Simulation summary

r2SCAN gives ordered In0.6Al0.4P [I-4m2] an electron effective mass m* of 0.22 m_0.